Computed values

Hf3 Mg1 Pt2 [Pmc2₁]
functional: r²SCAN
heat of formation: -0.82 eV per atom

C2 N3 O1 Zr6 [C2/m]
functional: r²SCAN
ωp: 4.88 eV
vF,rms: 7.03 ×10⁵ m/s
product of resistivity and mean free path: 15.4 ×10⁻¹⁶ Ω m²
ωp,min: 3.93 eV
maximum plasma frequency: 6.09 eV
resistivity–mean free path product along the best axis: 10.2 ×10⁻¹⁶ Ω m²

Os1 Sc1 Tc1 W1 [F-43m]
functional: r²SCAN
reflectivity for light of wavelength 450 nm: 65 %
reflectivity for light of wavelength 550 nm: 61 %
reflectivity for light of wavelength 633 nm: 58 %
reflectivity for light of wavelength 650 nm: 58 %

RbAc(HF2)2F2 [C2/c]
functional: HSE
calculated band gap Eg: 8.90 eV

As1 O1 Pt1 Sr4 [I4mm]
functional: r2SCAN+rVV10
incompressibility: 53 GPa

CuVS3 [Pnma]
functional: r²SCAN
me* (DOS): 4.7 m_0
300 K effective density of conduction-band states NC: 2.6e+20 cm^-3
energy difference between the first and second conduction bands: 0.00 eV
effective mass of holes: 1.2 m_0
hole DOS effective mass: 2.7 m_0
effective density of states in the valence band at 300 K: 1.1e+20 cm^-3

Ag1 Br5 [P2₁/m]
functional: r2SCAN+rVV10
average volume per atom: 34.2 Å³ per atom

Al8 Mn4 Nd1 [I4/mmm]
functional: r²SCAN
average Bader volume per Nd atom: 19.4 Å3
average Bader volume per Mn atom: 17.9 Å3
average Bader volume per Al atom: 14.4 Å3

C₂₄H₁₈BrCo₂KO₈ [P-1]
functional: r2SCAN + SOC
valence-band spin-orbit splitting ΔSO: 0.41 eV
spin-orbit-induced spin splitting in the valence band: 0.00 meV
spin-splitting parameter α of the valence band: 0.00 eV Å
spin splitting of the conduction band: 0.00 meV
coefficient α of the linear-in-k spin splitting in the conduction band: 0.00 eV Å

Au2 Ca1 Mg1 Zn2 [P-3m1]
functional: r²SCAN
heat of formation: -0.56 eV per atom

YPdSn2 [P4/nmm]
functional: r²SCAN
EFG Vzz (Y): -0.69 ×10²¹ V/m²
EFG asymmetry parameter η at the Y site: 0.00
EFG Vzz (Pd): 0.34 ×10²¹ V/m²
EFG asymmetry parameter η at the Pd site: 0.00
unsigned quadrupole coupling constant (QCC) of Pd: 5.44 MHz
highest Pd NQR frequency: 1.63 MHz

Ag1 F6 K2 Pd1 [Fm-3m]
functional: HSE
maximum absolute local magnetic moment on Pd (atomic-sphere integration): 0.97 μB
maximum absolute local magnetic moment on Ag (atomic-sphere integration): 0.21 μB

Cr1 Pt1 Ti2 [P4/mmm]
functional: r²SCAN
remark: metallic, and in good metals electrons carry most of the heat
B/G: 2.31
longitudinal sound velocity vL: 5.27 km s⁻¹
S-wave velocity VS: 2.76 km s⁻¹
Debye velocity: 3.09 km s⁻¹
θD: 375 K
κL,min: 1.0 W/m·K

Au2 Ba1 Si2 [P4/nmm]
functional: r²SCAN
N(EF) including spin-orbit coupling: 0.46 per eV per atom

CaLaSn [P4/nmm]
functional: r²SCAN
ωp: 1.72 eV
vF,rms: 3.15 ×10⁵ m/s
product of resistivity and mean free path: 57.2 ×10⁻¹⁶ Ω m²
ωp,min: 1.60 eV
maximum plasma frequency: 1.92 eV
resistivity–mean free path product along the best axis: 42.4 ×10⁻¹⁶ Ω m²

Ca2AlSbO6 [P21/c]
functional: r2SCAN shifted to the HSE06 gap
n (λ = 589 nm, E at 22° to c): 1.88
refractive index for 589 nm light polarised parallel to the b-axis: 1.88
refractive index at 589 nm for light polarized at 13° to a: 1.89